{"formula": "CdSn2S2Se", "sg": "P3m1", "xc": "HSE06", "E_form [eV per atom]": -0.44}
{"formula": "β-cristobalite silicon(IV) oxide", "sg": "I-42d", "case": "+3% biaxial strain in the (110) plane", "xc": "Tersoff (force field)", "wavenumber of the lowest-lying optical phonon at the Brillouin zone centre (negative if imaginary) [cm-1]": 138.6}